[revPBE] β-MoB in Cmcm, at 5 GPa: electronic density of states near the Fermi level (within about 0.2 eV) = 0.440 states/eV per atom, avg. Fermi velocity vF = 5.839 10⁵ m/s
[GGA-PBEsol] Al3In2NSb4 in R3m: cell volume per atom = 27 Å³/atom
[MS2] CoNiSi4 in P4/mmm, -3.6% biaxial strain in the (001) plane, other dimensions held: electronic density of states near the Fermi level (within about 0.2 eV) = 0.159 states/eV per atom
[MACE-MPA-0 (machine-learned potential)] LuAl2BO6 in R32 (remark: without LO-TO splitting): highest phonon wavenumber at q = 0 (without LO–TO splitting) = 887 cm^-1
[GGA-PBE] Fe3Ni3P2 in C2: lattice parameter a = 12.67 Å, lattice parameter b = 4.402 Å, lattice parameter c = 8.957 Å, interaxial angle β in the conventional cell = 134.8 deg
[SevenNet-l3i5+D3(BJ) (machine-learned potential)] GaInSSe in P-6m2 (remark: without LO-TO splitting): highest phonon wavenumber at q = 0 (without LO–TO splitting) = 289 cm^-1
[GGA-PBE] AgMgY6 in P-6m2: calculated bandgap energy = 0.0 eV
[DFT-LDA] α-PbO in P4/nmm, -1.5% biaxial strain in the (001) plane: E_strained − E_unstrained = 3.707 meV per atom, mean in-plane stress (negative in compression) = -2.063 GPa
[GGA-PBE] BeCd2Hg2Te5 in R3m: enthalpy of formation = -0.2 eV/atom
[GGA-PBE] Ge2Te5Y2 in P-3m1: effective mass of electrons = 0.19 m₀
[DFT-LDA] Hf2N5Ti2Zr in Imm2, +0.8% biaxial strain in the (100) plane: electronic density of states near the Fermi level (within about 0.2 eV) = 0.366 states/eV per atom, E_strained − E_unstrained = 2.566 meV per atom, mean in-plane stress (negative in compression) = 4.729 GPa
[PET-OMat-S (machine-learned potential)] ordered InP0.8Sb0.2 in R3m, -1% biaxial strain in the (11-20) plane: E_strained − E_unstrained = 1.706 meV per atom, mean in-plane stress (negative in compression) = -0.997 GPa